DFT (PBE) run on rhombohedral Al2N7Sc5 (space group R-3m), uniaxial [11-20] strain of +4.5% finished: mean atomic volume = 10.9 Å^3/atom
PBE+U run on orthorhombic CsGeO4V (space group Pnma) finished: length of lattice vector a = 9.241 Å, lattice parameter b = 5.916 Å, unit cell dimension c = 10.17 Å